Calculated properties

CsRbYTlCl6 [F-43m] (same cell size and shape as CsRbScTlCl6) was studied in GGA-PBEsol, where its average nearest-neighbor distance equals 2.852 Å and its mean bond length between the Y site and its 6 nearest neighbours equals 2.562 Å.
Within GGA-PBEsol, PtPdNi2Ge4 [Pm] ((001) in-plane biaxial strain of +2%, no out-of-plane cell relaxation) is found to have an average nearest-neighbor distance of 2.417 Å, a distance from nickel to the closest atom in its first coordination shell of 2.391 Å and a maximum first-shell bond length around nickel of 2.550 Å.
Within r²SCAN, a nanosheet of In2ClBr (both in-plane lattice constants changed by +3%) is found to have an average nearest-neighbor distance of 2.836 Å, an out-of-plane distance between the outermost atoms of 3.391 Å, a distance from chlorine to the closest atom in its first coordination shell of 2.789 Å and a maximum first-shell bond length around chlorine of 3.304 Å.
InGaCdO4 [R3m] ([1-100], [11-20] shear strain component = +4.5%) was studied in GGA-PBE, where its average nearest-neighbor distance equals 2.061 Å, its distance from oxygen to the closest atom in its first coordination shell equals 1.949 Å and its maximum first-shell bond length around oxygen equals 2.299 Å.
NiB [P6_3/mmc] (same cell size and shape as RhB) was studied in GGA-PBEsol, where its average nearest-neighbor distance equals 2.115 Å and its mean bond length between the Ni site and its 6 nearest neighbours equals 2.191 Å.
Within GGA-PBE, ZrTi2MoN4 [R3m] ([0001], [1-100] shear strain component = +1.12%) is found to have an average nearest-neighbor distance of 2.153 Å, a distance from zirconium to the closest atom in its first coordination shell of 2.237 Å and a maximum first-shell bond length around zirconium of 2.262 Å.
Ca2Sb [I4/mmm] (on the lattice of La2Sb) was studied in GGA-PBEsol, where its average nearest-neighbor distance equals 3.284 Å and its average distance from the Ca site to its first coordination shell equals 3.300 Å.
Pb4SnSe5 [I4/mmm] ((001) in-plane biaxial strain of +1.6%, no out-of-plane cell relaxation) was studied in GGA-PBEsol, where its average nearest-neighbor distance equals 3.017 Å, its distance from selenium to the closest atom in its first coordination shell equals 2.978 Å and its maximum first-shell bond length around selenium equals 3.084 Å.
Within GGA-PBEsol, AuSn2 [Fm-3m] (on the lattice of IrSn2) is found to have an average nearest-neighbor distance of 2.748 Å and a mean bond length between the Au site and its 8 nearest neighbours of 2.748 Å.
Within r²SCAN, Co3Ni2Si10 [R-3m] (-3% strain along [1-100], no Poisson relaxation) is found to have an average nearest-neighbor distance of 2.253 Å, a distance from cobalt to the closest atom in its first coordination shell of 2.229 Å and a maximum first-shell bond length around cobalt of 2.314 Å.
Within PBE+D3(BJ), MgCuO2 [Amm2] (same cell size and shape as MgSnO2) is found to have an average nearest-neighbor distance of 2.067 Å and a mean bond length between the Cu site and its 5 nearest neighbours of 2.208 Å.
Ni7Au [Fm-3m] (+4.5% shear strain between [110] and [001]) was studied in GGA-PBEsol, where its average nearest-neighbor distance equals 2.478 Å, its distance from nickel to the closest atom in its first coordination shell equals 2.478 Å and its maximum first-shell bond length around nickel equals 2.558 Å.